* a Ga dangling bond (backed by three N) near the interface of SiO2 on the polar faces of Al0.25Ga0.75N, 0.6 Å into the Al0.25Ga0.75N from interface 1, the metal face, (0001), of Al0.25Ga0.75N against SiO2, total charge 0, reaction: among the atoms of Ga-H + NH3, a step that breaks Ga-H, Ga-O and N-H and forms Al-N, Al-H, Ga-O and H-H: hybrid DFT (HSE06) (remark: one path at one site in one model; a more direct path may be much lower; the H2 is bound to the site; not checked against measurements) ΔE$_{TS}$ relative to a lone neutral passivated DB and NH$_{3}$ gas 0.41 eV